Computed values

We ran r2SCAN+rVV10 on TaFe2As3 [Pmn21] and found that its net spin moment is 0.12 μB per atom.
We ran r2SCAN+rVV10 on Na3PbS [R-3m] and found that its net spin moment is 0.00 μB per atom.